DFT results

Within DFT-r2SCAN, the 10 O atoms (those within 4 Å of the defect) at an O vacancy (charge +2; the missing O was bonded to 3 In and 1 Zn; nearest metals In at 2.1 Å, In at 2.2 Å, Zn at 2.3 Å, In at 2.7 Å and Zn at 3.2 Å) in amorphous oxide of In and Zn in the atomic ratio 2:1 (remark: not checked against measurements; a learned potential made the glass; includes a lasting rearrangement of the glass; without the cell's charged background, about 0.2 eV higher per unit of positive charge) is found to have a mean initial-state O 1s binding-energy shift (relative to the same atoms without the defect) of 0.20 eV. Within r2SCAN on r2SCAN+rVV10 geometries, a surface Co atom (bonded to 9 Co, and to Cl of the adsorbate; 0.1 Å above the adsorbate-free surface's top heavy atom; one of 5 alike) beside reacted SiCl4 (split into Cl2Si (on Co) and 2 × Cl (on Co)) on bare Co(0001) (coverage 1.19 per nm²) (remark: other products may be lower) is found to have a Bader charge of Co (ground state) of 0.13 e, a Bader charge of Co (with the core hole, counting its charge) of 0.01 e, a local spin moment of Co (ground state) of 1.84 μB, a local spin moment of Co (with the core hole) of 0.51 μB and a range of the initial-state Co 2p3/2 shifts over the like atoms (highest less lowest) of 0.09 eV. gaseous Ti (name: titanium atom) was studied in ωB97M-V//ωB97X-D3(BJ) (remark: not checked against measurements; a ground state's spin is unsure), where its adiabatic electron affinity equals 0.06 eV. The band of the wag of BH2 bonded to Si (one mode per cell) at the reacting site after the step BH3(g) → BH2* + H* (at an adatom and the nearest rest atom (bare Si and bare Si)) on clean Si(111)-2×2 with adatoms (1.5 nm² cell) was studied in DFT-PBEsol (remark: not checked against measurements; the product may have lower forms; rough, from few k-points), where its infrared intensity (per cell, summed over both in-plane directions) equals 11 km/mol. the reaction Hf(N(CH3)2)(NH)* → Hf(N(CH3)2)* + NH* on Hf/N-terminated HfN(100) was studied in rev-vdW-DF2 (remark: this method missed its lab check; the program warned about an electronic state), where its activation barrier from the adsorbed reactant equals 2.38 eV. alpha-MoSi2 [I4/mmm] (r2SCAN structure) was studied in PBEsol + Boltzmann transport with a constant relaxation time (remark: the same calculation in r2SCAN missed its lab check on Hall coefficients for a constant mean free path), where its ordinary weak-field Hall coefficient at 295 K (negative if electron-like) (field along a) equals -5.75 ×10⁻¹⁰ m³/C, its ordinary weak-field Hall coefficient at 295 K (negative if electron-like) (field along c) equals 49.3 ×10⁻¹⁰ m³/C and its ordinary weak-field Hall coefficient at 295 K (negative if electron-like) (averaged over directions) equals 12.6 ×10⁻¹⁰ m³/C. Mn substituting for W at the unstable stacking fault for 1/2[11-1] slip on (112) in wolfram (W) [Im-3m, no. 229] was studied in DFT-r2SCAN (remark: not checked against measurements), where its segregation energy (on the site nearest the fault plane, negative if bound) equals -0.531 eV. wurtzite AlN with Mg on 8.33% of the cation sites and Ge on 8.33% of the cation sites (stress-free, one quasi-random Al40Mg4Ge4N48 cell) was studied in r2SCAN+rVV10 (remark: not checked against measurements), where its lattice constant a equals 3.125 Å and its lattice constant c equals 5.010 Å.